Computed values

1. Ba3Rh2Au2 (space group No. 12), 197Au Mössbauer spectrum: r2SCAN Au quadrupole splitting -2.69 mm/s, gold electric field gradient (Vzz) -25.0 ×10²¹ V/m², EFG asymmetry parameter η at the Au site 0.30
2. Y2NiAuAl6 (space group No. 99), 197Au Mössbauer spectrum: r2SCAN Au quadrupole splitting 0.09 mm/s, gold electric field gradient (Vzz) 0.86 ×10²¹ V/m², EFG asymmetry parameter η at the Au site 0.00
3. Mg2RhAu4 (space group No. 139), 197Au Mössbauer spectrum: r2SCAN Au quadrupole splitting -3.00 mm/s, gold electric field gradient (Vzz) -25.9 ×10²¹ V/m², EFG asymmetry parameter η at the Au site 0.76
4. C19H10AuClF4NPS (space group No. 2), 197Au Mössbauer spectrum: r2SCAN+rVV10 Au quadrupole splitting -6.57 mm/s, gold electric field gradient (Vzz) -61.9 ×10²¹ V/m², EFG asymmetry parameter η at the Au site 0.06
5. CaRh2IrC (space group No. 123), 193Ir Mössbauer spectrum: r2SCAN Ir quadrupole splitting -2.46 mm/s, iridium electric field gradient (Vzz) -16.0 ×10²¹ V/m², EFG asymmetry parameter η at the Ir site 0.00
6. YNiIr2Si2 (space group No. 74), 193Ir Mössbauer spectrum: r2SCAN Ir quadrupole splitting 0.96 mm/s, iridium electric field gradient (Vzz) 5.84 ×10²¹ V/m², EFG asymmetry parameter η at the Ir site 0.64
7. Sr2IrPd3Sn4 (space group No. 115), 193Ir Mössbauer spectrum: r2SCAN Ir quadrupole splitting -0.58 mm/s, iridium electric field gradient (Vzz) -3.75 ×10²¹ V/m², EFG asymmetry parameter η at the Ir site 0.00
8. Ba2IrPd3Sb4 (space group No. 115), 193Ir Mössbauer spectrum: r2SCAN Ir quadrupole splitting 0.34 mm/s, iridium electric field gradient (Vzz) 2.24 ×10²¹ V/m², EFG asymmetry parameter η at the Ir site 0.00
9. Sr6Au(CN2)2N3 (space group No. 18), 197Au Mössbauer spectrum: r2SCAN Au quadrupole splitting -7.36 mm/s, gold electric field gradient (Vzz) -69.4 ×10²¹ V/m², EFG asymmetry parameter η at the Au site 0.01
10. MgPdAu2 (space group P4/mmm), 197Au Mössbauer spectrum: r2SCAN Au quadrupole splitting -1.48 mm/s, gold electric field gradient (Vzz) -13.0 ×10²¹ V/m², EFG asymmetry parameter η at the Au site 0.67
11. Co2RuIr (space group No. 119), 193Ir Mössbauer spectrum: r2SCAN Ir quadrupole splitting -0.43 mm/s, iridium electric field gradient (Vzz) -2.78 ×10²¹ V/m², EFG asymmetry parameter η at the Ir site 0.00
12. IrPt4 (space group No. 166), 193Ir Mössbauer spectrum: r2SCAN Ir quadrupole splitting 0.29 mm/s, iridium electric field gradient (Vzz) 1.89 ×10²¹ V/m², EFG asymmetry parameter η at the Ir site 0.00
13. PdAu2Bi6 (space group No. 14), 197Au Mössbauer spectrum: r2SCAN+rVV10 Au quadrupole splitting 0.99 mm/s, gold electric field gradient (Vzz) 8.96 ×10²¹ V/m², EFG asymmetry parameter η at the Au site 0.48
14. La6IrTe5 (space group C2/m), 193Ir Mössbauer spectrum: r2SCAN+rVV10 Ir quadrupole splitting 0.69 mm/s, iridium electric field gradient (Vzz) 4.05 ×10²¹ V/m², EFG asymmetry parameter η at the Ir site 0.80
15. Y2PtAu (space group No. 11), 197Au Mössbauer spectrum: r2SCAN Au quadrupole splitting 1.91 mm/s, gold electric field gradient (Vzz) 16.3 ×10²¹ V/m², EFG asymmetry parameter η at the Au site 0.82
16. AuInGa3 (space group No. 11), 197Au Mössbauer spectrum: r2SCAN Au quadrupole splitting 0.84 mm/s, gold electric field gradient (Vzz) 7.94 ×10²¹ V/m², EFG asymmetry parameter η at the Au site 0.07